{"formula": "paramontroseite VO2", "case": "-1% biaxial strain parallel to (001)", "xc": "r²SCAN", "net magnetic moment μ [μB/atom]": 0.33}